Task: estimate the r2SCAN+rVV10 result for Mn substituting for Co in TlCoB2O6 (R-3) (1 in 4) (remark: doubtful: the cells may be in different spin or electronic states, so their differences needn't come from the stated change).
Answer: net spin magnetization integrated over the cell 14 μB and largest on-site spin moment 2.975 μB

Q: What does r²SCAN give for a (010)-oriented surface of Zr₄Co (Ibam) (18.9 Å film)?
A: The mean density of states in a window of roughly ±0.2 eV centred on EF is 1.095 states/eV per atom.

Q: What does PBEsol+DMFT give for the point defect Cd(Mn) in Cs₂MnF₅ (P4/mmm) (1 in 4) (remark: not the ground state)?
A: The largest persistent d-electron local moment in the paramagnet is 3.900 μB and the highest instantaneous on-site magnetic moment of the d electrons is 3.960 μB.

Q: What does MVS give for a 2D form of SiSe (Cmc2₁) (2 layers)?
A: The me* is 0.31 m_0.

Q: What does HSE06 give for the (010) surface of Cs2Li3I5 (C2/m) (9.3 Å film)?
A: The specific surface energy is 0.09 J/m².

Q: What does r²SCAN give for the (11-20) surface of PdAg5Sn2 (P3m1) (4.6 Å film)?
A: The calculated band gap is 0.00 eV.

Q: What does PBEsol give for the point defect V(Ga)⁰ (site 2 of 4) in AgIn₂Ga₉ (P4/mmm) (24-atom cell, from the pure elements)?
A: The defect formation energy is 0.14 eV.

Task: estimate the rVV10 result for Re₂SSe₂Te (P1̄).
Answer: volume 22.3 Å³/atom

Task: estimate the r2SCAN-L result for NiVO4 (C2/c).
Answer: largest on-site spin moment 0.819 μB

Q: What does SevenNet-0 (machine-learned potential) give for AgCu₃ (Imma)?
A: The volume is 13.4 Å³/atom.

Task: estimate the PBEsol result for a (112̄0)-oriented surface of RbKZn₂P₂ (P3̄m1) (4.0 Å film).
Answer: E_vac − E_VBM 3.05 eV

Q: What does r²SCAN give for the point defect V(Ba)⁰ in Ba₂Zn₃In₂ (C2/m) (28-atom cell)?
A: The mean density of states in a window of roughly ±0.4 eV centred on EF is 0.640 states/eV per atom.